rev-vdW-DF2 predicts that the reaction Rh(EtCp)(chd)* → Rh(chd)* + (EtCp)* on Rh(211) precovered with 7.3 CO per nm² (1.78 nm² cell, chd: 1,3-cyclohexadiene) (remark: the barrier may be far too high, as the path may not begin at the reactant's lowest pose; a lower path may have been missed) has a r(Rh···C) of the scissile bond in the transition structure of 3.32 Å, an abs(ν_imag) at the TS, rigid slab of 56 cm-1, a q_Bader(ads) at the TS of 0.60 e and a ZPE correction to Ea,fwd of -0.04 eV.